Formula & Symmetry & Method & Remark & Mixing enthalpy with respect to Pm$\bar{3}$m MnPd$_3$ and Pm$\bar{3}$m AlPd$_3$ [meV atom⁻¹] \\
\hline
MnAl2Pd9 & P-3m1 & GGA-PBEsol & doubtful: the cell and its end members may not have kept one structure & 1.207 \\